Calculated properties

GaAs, substitutional H on the As site, net charge +2, off-centre H in the optimised geometry by HSE06 (remark: rough, as an atom is too loosely held to be harmonic) -> stretching force constant between H and Ga (the nearest Ga among the neighbors of H and of its starting site) 9.5 eV/Å², stretching force constant between H and Ga (the 2nd to 4th nearest Ga among the neighbors of H and of its starting site) -0.4 eV/Å²
GaP, substitutional H on the P site, net charge +2, off-centre H in the optimised geometry by PBEsol (remark: rough, as an atom is too loosely held to be harmonic) -> stretching force constant between H and Ga (the nearest Ga among the neighbors of H and of its starting site) 7.0 eV/Å², stretching force constant between H and Ga (the 2nd to 4th nearest Ga among the neighbors of H and of its starting site) -0.6 eV/Å²